* fluorine incorporated in place of oxygen in an amorphous In-Ga-O network (In-to-Ga ratio of 3 to 1), site: O, original bond lengths: O–Ga 1.89 and 1.98 Å, O–In 2.15 and 2.45 Å: HSE06 (relaxed in HSE06) (remark: a learned potential made the glass; not checked against measurements; one site in one model) ΔE<sub>rxn</sub> of O vacancy filling (½F<sub>2</sub> reference, charge 0 → +1, E<sub>F</sub> = E<sub>C</sub>, negative when favored) -4.96 eV, ΔE<sub>rxn</sub> of O vacancy filling (½F<sub>2</sub> reference, charge +2 → +1, E<sub>F</sub> = E<sub>C</sub>, negative when favored) -3.37 eV